First-principles data

Q: What does DFT (r2SCAN) give for the (110) surface of Ti4Al5 (No. 139) (film 12.2 angstroms in thickness)?
A: The E_surf is 1.95 J/m2.

Task: estimate the MACE-MPA-0 (machine-learned potential) result for Nb8Fe (No. 69).
Answer: bulk modulus 181 GPa